| Formula | Symmetry | Method | Result |
|---|---|---|---|
| CaLaReO6 | Aea2 | r²SCAN | density 5.52 g/cm³; cohesive energy 6.08 eV/atom |
| La3SmO6 | P3m1 | r²SCAN | density 6.89 g/cm³; energy above competing phases 11 meV/atom |
| As2 H8 P2 Si5 | #5 | r²SCAN | density 2.13 g/cm³; energy above competing phases 26 meV/atom; cohesive energy 3.26 eV/atom |
| KLi3S2 | P-3m1 | r2SCAN+rVV10 | net magnetic moment 0.00 μB per atom |